compound	symmetry	case	functional	remark	result
NbW	Amm2	(110) surface, 8.3 Å film	DFT-r2SCAN	-	DOS within ~0.2 eV of E_F 0.863 states/eV per atom
beta-InSe	P63/mmc	Mo substituting for In, 1 in 16	PBEsol+DMFT	-	maximum long-time d-shell magnetic moment in the paramagnetic phase 2.565 μB; max. d-shell μ_inst 2.937 μB
Ti₃B₄	#71	(100)-oriented surface, t_film = 4.5 Å	DFT-r2SCAN	-	surface energy γ 3.59 J/m^2
IrLaCa₂Sr	#10	-	DFT-r2SCAN	-	a 5.518 angstrom; lattice parameter b 5.791 angstrom; lattice constant c 5.795 angstrom
Sn₃Cu₂AuPd₆	#47	-	DFT-PBEsol	-	DOS within ~0.4 eV of E_F 0.420 states/eV per atom
Al₆P₂As₃Sb	#156	neutral phosphorus-on-antimony antisite defect, 48-atom supercell, elemental reference states	optB88-vdW	doubtful: it includes the strain energy of another functional's geometry	defect formation energy -1.57 eV
GeSi₂	#141	(110)-oriented surface, H-terminated 6.9 Å slab	DFT-HSE06	-	film thickness t between the outermost non-hydrogen atom centers 5.492 angstrom; shortest distance between non-H atoms 2.338 angstrom
Sn₆Co₄Y	#121	(001)-oriented surface, t_film = 4.6 Å	r2SCAN+rVV10	-	DOS within ~0.2 eV of E_F 0.596 states/eV per atom